DFT results

1. Ag3Co3Sn2 [R3m], FM state: LDA density of states within about 0.4 eV of the Fermi level 0.980 states/eV per atom, spin polarisation near the Fermi level -45.88 %, largest spin moment on one atom 1.127 μB
2. Ga2PCl [P3m1]: rev-vdW-DF2 density of states within about 0.4 eV of the Fermi level 0.158 states/eV per atom
3. ZrNbN2 [R-3m]: PBEsol density of states within about 0.4 eV of the Fermi level 0.364 states/eV per atom
4. FeRu [Pm-3m], +1% isotropic strain within the (001) plane: r²SCAN density of states within about 0.4 eV of the Fermi level 0.926 states/eV per atom, largest spin moment on one atom 2.916 μB